Task: estimate the r²SCAN result for Ca2CuGa7 (P-4m2).
Answer: colour CIELAB (L*) 81, colour CIELAB (a*) -1, colour CIELAB (b*) -2 and colour CIELAB (C*) 3

Task: estimate the r²SCAN result for Ni5GaAs2 (Immm).
Answer: colour CIELAB (L*) 79, colour CIELAB (a*) 3, colour CIELAB (b*) 10 and colour CIELAB (C*) 10